[rev-vdW-DF2//r2SCAN+rVV10] α-cristobalite SiO2(101) with 4.9 NH2 per nm², reaction N-H* + GaMe3 → N-GaMe2* + CH4 (first ligand exchange), 1.63 nm² cell (remark: not checked against measurements; the surface is metastable, as it has a lower form): pre-reaction adsorption energy (negative = energetically favorable) = -0.99 eV, energy of the separated products relative to the separated reactants = -1.05 eV, reaction energy from separated reactants to separated products at the most favorable site found = -1.27 eV, ΔE (separated reactants → adsorbed products, before desorption) = -1.26 eV, gaseous product desorption energy = 0.21 eV
[ωB97M-V//r2SCAN+rVV10] (100) surface of β-ZrF₄ with one ZrF₄ unit added, ligand transfer F* + AlCl(CH3)2 → Cl* + AlF(CH3)2, which hands Cl to the added Zr atom (originally bonded to 6 F), periodic surface cell, 1.54 nm² in area (remark: not checked against measurements): adsorption energy of the reactant in the initial state, negative when bound = -1.59 eV, net reaction energy including product desorption, relative to the separated reactants = 0.17 eV, reaction energy before product desorption, relative to the separated reactants = -1.84 eV, E_des of the gaseous product = 2.02 eV